Computed values

Formula & Space group & Theory & Bulk modulus B_0 [GPa] \\
\hline
Fe₃S₂I₅ & I4̄, #82 & r2SCAN+U+rVV10 & 15 \\
Fe₄CuAl₅ & P4/m, #83 & r2SCAN & 135 \\